DFT results

Ti3AlB4 (space group Pmmm), neutral B vacancy (8-fold site), 32-atom cell, from the pure elements | PET-OMAD-S (machine-learned potential) | formation energy: 2.81 eV
HfTaGe (space group Pnma, no. 62) | PBEsol | electronic DOS in a window of about ±0.4 eV centered on the Fermi energy: 0.497 states/eV per atom
Al3NP2 (space group P-4m2), neutral N-on-P antisite (site 1 of 3), 48-atom cell | r²SCAN | average outward displacement of the defect's nearest neighbors: -0.325 Å | maximum change in position of a host atom: 0.358 Å
Cu₇Al (space group Fm-3m, no. 225), neutral vacant Al site (Va(Al)), 32-atom cell, Al-rich | MS-PBEl (remark: doubtful: it includes the strain energy of another functional's geometry) | formation energy: 2.18 eV
Sc2ZrO (space group Cmmm), (100) surface, 4.8 Å film | LDA (remark: doubtful: it includes the strain energy of another functional's geometry) | specific surface energy: 1.55 J/m^2
(11-20)-oriented Y₂NiZnO₆ surface (space group R-3, no. 148), 10.9 Å film | vdW-DF2 | E_vac − E_CBM: 5.99 eV
UO2F2 (space group R-3m), sheet, 2 layers | HISS+SOC | VBM depth below vacuum: 11.03 eV
ordered Hf₀.₅Ti₀.₅N (space group R-3m, no. 166), neutral antisite Hf on the Ti sublattice (Hf(Ti)), 28-atom cell | r²SCAN | average outward displacement of the defect's nearest neighbors: 0.018 Å | maximum change in position of a host atom: 0.050 Å
(100)-oriented TiVW surface (space group P4/nmm, no. 129), 6.2 Å film | r²SCAN | WF: 3.74 eV
BaCoGa₂ (space group P2₁/m, no. 11) | r2SCAN+rVV10 | electronic DOS in a window of about ±0.4 eV centered on the Fermi energy: 0.744 states/eV per atom
(100)-oriented CsAlH₂ surface (space group Cmcm, no. 63), 14.8 Å film | r²SCAN | specific surface energy: 0.36 J/m^2
YGaSe2 (space group R3m) | MACE-MPA-0 (machine-learned potential) | G_VRH: 26.00 GPa | modulus of elasticity (Hill average): 60.86 GPa | Poisson's ratio (Voigt–Reuss–Hill average): 0.171 | polycrystalline longitudinal sound velocity: 3.579 km/s | transverse sound velocity v_t of the polycrystalline aggregate: 2.256 km/s | θ_D from elastic constants: 250.4 K
Rh₆Al₂B (space group Fm-3m, no. 225), In-for-Al substitution (In(Al)), 1 in 8 | r2SCAN+SOC | substitutional energy: 0.84 eV
Co₃Cu₂Al₈ (space group Cmmm, no. 65), Fe-for-Co substitution (Fe(Co)) (8-fold site), 1 in 6 | PBEsol | electronic DOS in a window of about ±0.4 eV centered on the Fermi energy: 0.437 states/eV per atom
Sr3Au2Ga4 (space group C2/m), (110) surface, 8.3 Å film | r²SCAN | WF: 2.88 eV
Ti₃VMn₄ (space group P4/mmm, no. 123), neutral antisite vanadium on the Ti sublattice (site 1 of 2), 32-atom cell, from the pure elements | r2SCAN+rVV10 | formation energy: -0.28 eV
LiMgRh₂Zn₂ (space group P1, no. 1) | LDA (remark: doubtful: it includes the strain energy of another functional's geometry) | mixing enthalpy with respect to Amm2 MgRhZn and Amm2 LiRhZn: 3.606 meV/atom
HfGaAl (space group P4/nmm, no. 129), Sn-for-Ga substitution (Sn(Ga)), 1 in 8 | optB88-vdW | electronic DOS in a window of about ±0.4 eV centered on the Fermi energy: 0.424 states/eV per atom
Y3AlO (space group Pm-3m), Ta substituting for Y, 1 in 24 | HSE06 | electronic DOS in a window of about ±0.4 eV centered on the Fermi energy: 0.481 states/eV per atom
Ti2Co7, (001) film, about 12 Å thick | r²SCAN (remark: doubtful) | magnetization M: 1.02 μB/atom
(11-20)-oriented Mn₄AlC₂As surface (space group P-6m2, no. 187), 5.8 Å film | HSE06 | calculated E_g: 0.00 eV
(100)-oriented BaPtPdIn₂ surface (space group P4/nmm, no. 129), 9.5 Å film | PBEsol (remark: doubtful: the cells may differ in a second way, such as a distortion that only some of them made, so their differences needn't come from the stated change) | electronic DOS in a window of about ±0.2 eV centered on the Fermi energy: 0.542 states/eV per atom
Cd5Zn2STe6 (space group P1), neutral Cd vacancy (site 4 of 5), 28-atom cell | HSE06 (remark: doubtful: the run may have ended in a false, metastable or unconverged electronic or spin state) | calculated E_gap (HOMO-LUMO): 0.000 eV
Sn₂PtS₅Se (space group Cm, no. 8), free-standing 2D crystal, 2 layers | PBEsol (remark: doubtful) | E_vac − E_CBM: 4.75 eV